First-principles data

Ge(100)-(2×1), with one H on each dimer atom, etch step (*Ge)2(*GeH)Ge• + NF3(g) → (*Ge)2(*GeH)GeF + NF2(g) (the dangling bond taking F from NF3), 1.28 nm² cell by RPBE//r2SCAN+rVV10 (remark: not checked against measurements) -> reactant adsorption energy (negative if bound) 0.11 eV, reaction energy from separated reactants to separated products -2.07 eV, energy change on forming the adsorbed products from the separated reactants -1.95 eV, desorption energy of the gas-phase product -0.12 eV
loss of one H atom from adsorbed CH3CH2CH2CH to the Al/Ru-terminated RuAl(110) surface, leaving CH3CH2CH2C* and H* by optB88-vdW//rev-vdW-DF2 (remark: the same calculation in rev-vdW-DF2 missed its lab check; no saddle was found on the path) -> forward barrier on the proposed reaction coordinate, measured from the adsorbed reactant 0.19 eV
AlHF adsorbed on Al-terminated D023-ZrAl3(110) by rev-vdW-DF2 -> net charge of the adsorbed species by Bader analysis -0.60 e, adsorption-induced work function change at a coverage of one adsorbate per 1.47 nm² 0.23 eV, upper end of the adsorbate's harmonic vibrational spectrum 1837 1/cm
bare Si(100), with buckled dimers (p(2×2)), surface Si atom (bonded to 3 Si, and to N of the adsorbate; 0.3 Å below the adsorbate-free surface's top heavy atom; one of 2 alike) beside intact adsorbed SiH2(NEt2)2, coverage 0.42 per nm² by r2SCAN+rVV10 (remark: partly dissociated, with a bond stretched by over 18%; at best metastable, as a reacted form is lower) -> Si-Si bond length (min) 2.35 angstrom, longest Si-Si bond distance 2.43 angstrom, interatomic distance of the Si-N bond (substrate to adsorbate) 1.88 angstrom